* ZnCd$_2$HgSe$_4$ [Cm]: Stillinger-Weber (force field) bulk modulus 57 GPa
* Cd$_2$Zn$_5$Te$_7$ [R3m]: MACE-MPA-0 (machine-learned potential) lowest optical phonon at the zone centre (negative if imaginary) 17.75 cm⁻¹
* ZnAsP [I2$_1$2$_1$2$_1$]: AM05 calculated band gap 0.53 eV
* InGa2AsNSb [P1]: SevenNet-l3i5 (machine-learned potential) bulk modulus 49 GPa
* Cu2SnCl6 [R-3]: HSE06+D3 calculated band gap 2.31 eV
* strontium trisulfide [Aea2]: HSE06 hybrid DFT calculated smallest direct gap 2.127 eV
* SrAu$_2$Al [R$\bar{3}$m]: HSE06 hybrid DFT (remark: doubtful: it includes the strain energy of another functional's geometry) energy of formation -0.63 eV per atom
* Cd4SSe2Te [Amm2]: DFT-LDA volume 28.1 Å³ per atom